At the transition-state theory on r2SCAN+rVV10 (no better than guessing on published processes) level, the initial uptake of bis(ethylbenzene)molybdenum with no inhibitor on bare Mo(110) versus 4H-SiC(0001), with one OH on each top Si atom (10 Pa precursor partial pressure) (remark: this method missed its lab check on sticking probabilities; first steps on ideal surfaces, not a film's selectivity; this approach missed its lab check on selectivity; uptake on Mo(110) may be too high; uptake on hydroxylated SiC is rough) shows a log10 of the uptake rate on Mo(110) over that on hydroxylated SiC (150 °C) of 23.1, a log10 of the uptake rate on Mo(110) over that on hydroxylated SiC (250 °C) of 19.6 and a log10 of the uptake rate on Mo(110) over that on hydroxylated SiC (350 °C) of 17.2.